Computed values

| formula | system | theory | remark | result |
|---|---|---|---|---|
| amorphous Ga-Zn oxide (Ga:Zn = 1:2) | O atom (bonded to 4 Zn; 3.42 Å from the defect) at interstitial H (charge +1; as a hydroxyl; nearest metals Zn at 2.5 Å, Zn at 2.5 Å, Zn at 2.7 Å, Zn at 2.9 Å and Zn at 3.2 Å) | LAK on r²SCAN geometries | such values missed their lab check; a learned potential made the glass; includes a lasting rearrangement of the glass | quadrupole coupling C_Q of ¹⁷O 4.62 MHz |
| Si(111) with a monolayer of H (one on each outermost Si atom) | etch step (*Si)GeHF2 + HCl(g) → *SiH + GeHClF2(g) (HCl breaking the last Ge-Si back bond), 1.15 nm² cell | HSE06-D3(BJ)//r²SCAN+rVV10 with a CCSD(T) cluster correction | r2SCAN+rVV10 missed its lab check on barriers | activation barrier (from the adsorbed state) 2.07 eV; transition-state energy (relative to the separated reactants) 1.82 eV; reverse barrier (from the adsorbed products) 2.16 eV |
| cubic indium(III) oxide | vacant indium site (VIn), charge +1, spin 1, on the In site with 6 O at a mean 2.19 Å, about C1 symmetry, nucleus: In with 6 O at 2.07 to 2.29 Å, 2.29 Å from the atom with the most spin | r²SCAN on HSE06 geometries | a lower, rearranged state exists; the state is in doubt | net spin on the atom (in its Voronoi cell) -0.005 electrons |
| the gas-phase dissociative ionization e⁻ + MeCHO → CH3CO + H⁺ + 2 e⁻ | parent molecule: acetaldehyde | r²SCAN-D4//ωB97X-D3(BJ) | - | thermochemical threshold energy at 0 K 17.22 eV |